r2SCAN predicts that orthorhombic WMn2AlB4 (Pmmm) (lattice parameters set to CrMn2AlB4 values) has a nearest-neighbor distance averaged over all atoms of 1.927 Å and an average W-site bond length (12 nearest neighbors) of 2.279 Å.
r2SCAN gives La2Cd2Ge (Cmcm) (+1.5% uniaxial strain along [100], other dimensions held) a nearest-neighbor distance averaged over all atoms of 2.971 Å, a minimum first-shell coordination distance d_min of Cd of 2.742 Å and a longest Cd–neighbour distance in the first coordination sphere of 2.779 Å.
r2SCAN gives tetragonal MoRu8 (I4/mmm) a nearest-neighbor distance averaged over all atoms of 2.675 Å, a lattice parameter a of 8.092 Å, a unit-cell edge length c of 3.805 Å and an average Ru-site bond length (12 nearest neighbors) of 2.693 Å.
r2SCAN+D3(BJ) gives MoReS2Te2 (Cm) (+1.2% shear strain between [001] and [010]) a nearest-neighbor distance averaged over all atoms of 2.488 Å, a minimum first-shell coordination distance d_min of Mo of 2.407 Å and a longest Mo–neighbour distance in the first coordination sphere of 2.747 Å.